With PET-OMat-S (machine-learned potential), we obtain for Ti2W2Ru6CoNi5 (I-42m) an energy of formation of -0.2 eV per atom.

Calculations on a substitutional yttrium impurity at the indium site in Bi2Te3-type In2Te3 (site fraction 1/14) with r²SCAN+rVV10 (remark: doubtful: the cells may differ in a second way, such as a distortion that only some of them made, so their differences needn't come from the stated change) yield a lattice constant c of 31.00 Å and a change in volume per atom of 5.451 %.

With PBEsol, we obtain for ordered Hf0.75Zr0.25Re2 (P3m1, trigonal) a density of states within about 0.4 eV of the Fermi level of 0.877 states/eV per atom and an energy of mixing from HfRe2 and ZrRe2 in the P63/mmc structure of -0.152 meV/atom.

Calculations on a (001) slab of MgRuO4 (around 10 Å in thickness, indices relative to the ordered structure's axes, outermost O exchanged for S) with HSE06 yield a largest spin moment on one atom of 1.662 μB.